DFT results

Calculations on Br2Ga3SbSe2 [Imm2] with r2SCAN yield a density of 4.48 g/cm³, an energy above competing phases of 32 meV/atom and a cohesive energy of 3.01 eV/atom.
Calculations on Ag2Sc2Tc [I4/mmm] with PBEsol yield a density of 7.68 g/cm³ and a states at Fermi level of 0.65 per eV per atom.
With PBEsol with the coupling to phonons, we obtain for rock-salt PSn [Fm-3m] a Sommerfeld coefficient γ of 2.14 mJ/(mol K²).
Calculations on TlNdTe2 [R-3m] with r2SCAN+rVV10 yield a lowest optical vibration of 45 cm⁻¹, a highest vibration at Γ, with the longitudinal shift of 159 cm⁻¹ and a frequency of Tl in step with its own copies of 47 cm⁻¹.